{"compound": "TaB2", "space_group": "P6/mmm, hexagonal", "system": "one F atom captured by the Ta monovacancy", "method": "r2SCAN+rVV10 on rescaled r2SCAN geometries", "remark": "not checked against measurements; the real crystal is probably full of vacancies, unlike this ideal one", "log10 of the vacancy-to-host-atom ratio at which half of the fluorine is trapped at 100 °C": -50.7, "log10 of the vacancy-to-host-atom ratio at which half of the fluorine is trapped at 400 °C": -28.5, "log10 of the vacancy-to-host-atom ratio at which half of the fluorine is trapped at 800 °C": -18.2}
{"compound": "NiAl", "space_group": "Pm-3m", "system": "randomly placed Nb atoms on Al sites, 6.1 per 100 lattice sites, or 12% of the Al sites, begun with parallel moments", "method": "r2SCAN on PBEsol geometries", "remark": "some moments ended antiparallel, which may not be the lowest order; this functional tends to overestimate metals' moments", "mean absolute value of the on-site magnetic moments mi [Bohr magnetons]": 0.01, "largest absolute magnetic moment on any atom [Bohr magnetons]": 0.58}